Formula & Symmetry & Theory & Bulk modulus B [GPa] \\
\hline
Ta5FeRu6 & Immm & DFT (r2SCAN) & 259 \\
GeOsSe & P2₁/c & r²SCAN+rVV10 & 159 \\
GdFe15InSi15O48 & P1 & r²SCAN+U & 90 \\
Ca4ScGa2AlO10 & P21/c & DFT (PBEsol) & 134 \\
Ag₃InF₆ (silver indium fluoride) & P2₁/c & r²SCAN+rVV10 & 60 \\
Sr3W2O9 & C2/c & DFT (r2SCAN) & 107 \\
Al₁₈AsN₁₇ & I4̄2d & DFT (r2SCAN) & 196 \\
TiAl2Ge & I4/mmm & DFT (r2SCAN) & 115 \\
MoSi (molybdenum silicide) & P4/nmm & DFT (r2SCAN) & 234 \\
Sr₂LaAl₂O₇ (strontium lanthanum aluminum oxide) & I4/mmm & DFT (r2SCAN) & 155 \\
Sc₄HC₂SbO & P6₃mc & DFT (r2SCAN) & 106 \\
MnFeVSb₂P₆O₂₄ & P1 & r²SCAN+U & 58 \\